1. (10-11)-oriented D019 WIr3 surface, d_slab = 12.9 Å: GGA-PBEsol specific surface energy 3.68 J/m2
2. (11-20)-oriented NbIrCo surface (P6_3/mmc, #194), d_slab = 8.4 Å: r2SCAN+rVV10 (remark: doubtful: it includes the strain energy of another functional's geometry) specific surface energy 2.86 J/m2
3. (010)-oriented NbV2W3Mo6 surface (Cmmm, #65), d_slab = 4.7 Å: HSE06 (remark: doubtful: it includes the strain energy of another functional's geometry) specific surface energy 3.95 J/m2
4. (010)-oriented FePt3Cu2 surface (Cmmm, #65), d_slab = 11.7 Å: WC (remark: doubtful: it includes the strain energy of another functional's geometry) specific surface energy 2.29 J/m2
5. (010)-oriented Mg2Y3Au3Zn surface (Amm2, #38), d_slab = 13.0 Å: optB88-vdW (remark: doubtful: it includes the strain energy of another functional's geometry) specific surface energy 1.55 J/m2
6. SrHN (I4mm), (110) surface, 7.9 Å film: HSE06 (remark: doubtful: the cell's symmetry or starting geometry may have kept it from a lower structure) specific surface energy 0.21 J/m2
7. (10-10)-oriented ScCo2 surface (P6_3/mmc, #194), d_slab = 12.4 Å: r2SCAN+rVV10 (remark: doubtful: it includes the strain energy of another functional's geometry) specific surface energy 2.13 J/m2
8. (100)-oriented Cu8Se surface (I4/mmm, #139), d_slab = 15.6 Å: r²SCAN specific surface energy 1.05 J/m2
9. (11-20)-oriented Ta3AsP2 surface (P-6m2, #187), d_slab = 6.6 Å: HSE06 (remark: doubtful: it includes the strain energy of another functional's geometry) specific surface energy 2.54 J/m2
10. (10-10)-oriented CaPtSn surface (P-62m, #189), d_slab = 6.4 Å: r²SCAN specific surface energy 0.96 J/m2
11. (010)-oriented Pt3Sb2 surface (Ibam, #72), d_slab = 11.0 Å: HSE06 (remark: doubtful: it includes the strain energy of another functional's geometry) specific surface energy 0.79 J/m2
12. (010)-oriented Y5TiN6 surface (C2/m, #12), d_slab = 10.1 Å: r²SCAN specific surface energy 1.92 J/m2
13. CdHg2Te3 (I-4m2), (100) surface, 6.9 Å film: GGA-PBEsol specific surface energy 0.22 J/m2
14. (100)-oriented KHBr2 surface (I4/mcm, #140), d_slab = 14.5 Å: HSE06 specific surface energy 0.06 J/m2
15. (10-10)-oriented hcp Ba surface, d_slab = 11.3 Å: HSE06 (remark: doubtful: it includes the strain energy of another functional's geometry) specific surface energy 0.34 J/m2
16. (110)-oriented post-perovskite MgGeO3 surface, d_slab = 8.1 Å: HSE06 specific surface energy 1.51 J/m2